Task: estimate the r2SCAN meta-GGA result for WMo3P6As2 [Cm].
Answer: lattice constant a 11.36 Å, lattice parameter b 3.188 Å, cell length c 10.14 Å, mass density 7.299 g cm⁻³, avg. NN distance r_NN 2.308 Å and cell angle beta (conventional cell) 90.80 °